Calculated properties

When a Ga atom (bonded to 4 O; to 5 O without the defect; 2.84 Å from the defect) at interstitial H (charge -1; as a hydroxyl; nearest metals Ga at 2.4 Å, In at 2.6 Å, Ga at 2.7 Å, Ga at 2.8 Å and Ga at 3.1 Å) in amorphous indium-gallium oxide (1:2 In:Ga) is calculated with LAK on r2SCAN geometries (remark: such values missed their lab check; a learned potential made the glass; metals trap two of the electrons, and in HSE06 such forms are almost never as stable as charge +1; includes a lasting rearrangement of the glass), the ⁷¹Ga NMR quadrupolar coupling parameter C_Q is 23.1 MHz.
We ran HSE06 on r2SCAN geometries on a Ga atom (bonded to 4 O; 3.59 Å from the defect) at an O vacancy holding one H (charge +1; as H on metal; the missing O was bonded to 1 In and 2 Ga; nearest metals Ga at 1.7 Å, In at 2.2 Å, Ga at 2.8 Å, Ga at 3.0 Å and Ga at 3.3 Å) in amorphous indium-gallium oxide (1:5 In:Ga) (remark: such values missed their lab check; a learned potential made the glass; includes a lasting rearrangement of the glass) and found that its ⁷¹Ga NMR quadrupolar coupling parameter C_Q is -10.1 MHz.
We ran HSE06 on r2SCAN geometries on a Ga atom (bonded to 5 O; 2.77 Å from the defect) at an O vacancy holding two H (charge +2; as one H on metal and a hydroxyl; the missing O was bonded to 3 Ga; nearest metals Ga at 1.8 Å, Ga at 1.8 Å, Ga at 2.5 Å, Ga at 3.3 Å and Ga at 3.4 Å) in amorphous gallium-zinc oxide (5:1 Ga:Zn) (remark: such values missed their lab check; a learned potential made the glass) and found that its ⁷¹Ga NMR quadrupolar coupling parameter C_Q is 23.0 MHz.
When a Ga atom (bonded to 4 O; 2.47 Å from the defect) at interstitial H (charge -1; as H on metal; nearest metals Ga at 1.6 Å, Ga at 1.6 Å, Ga at 2.5 Å, Ga at 3.1 Å and Ga at 3.3 Å) in amorphous oxide with a metal composition of In:Ga:Zn = 1:4:1 is calculated with LAK on r2SCAN geometries (remark: such values missed their lab check; a learned potential made the glass; usually not the lowest form at this charge; includes a lasting rearrangement of the glass), the ⁷¹Ga NMR quadrupolar coupling parameter C_Q is -14.8 MHz.
When a Ga atom (bonded to 5 O at 1.87 to 1.99 Å) in a-Ga2O3 (pristine structure from quench run 5) is calculated with LAK on r2SCAN geometries (remark: such values missed their lab check; a learned potential made the glass), the ⁷¹Ga NMR quadrupolar coupling parameter C_Q is -7.8 MHz.
We ran r2SCAN with semicore states on a Ga atom (bonded to 4 O at 1.83 to 1.91 Å) in amorphous gallium-zinc oxide (2:1 Ga:Zn) (pristine structure from quench run 3) (remark: such values missed their lab check; a learned potential made the glass; the sign means little, as η is near 1) and found that its ⁷¹Ga NMR quadrupolar coupling parameter C_Q is -16.1 MHz.